Calculations on Sr$_3$Co$_2$RhIr$_3$Ge$_6$ (F222, No. 22) with MS-PBEl (remark: doubtful: it includes the strain energy of another functional's geometry) yield an energy of mixing from SrRhIrGe2 and SrCoIrGe2 in the I-4m2 structure of -1.639 meV/atom.